Computed values

| formula | symmetry | method | cell volume per atom [Å³ per atom] |
|---|---|---|---|
| yttrium oxyiodide (YOI) | R-3m, rhombohedral | r2SCAN+D3(BJ) | 23.5 |
| AlInGaZr | Pmmm, orthorhombic | HSE06 | 18.9 |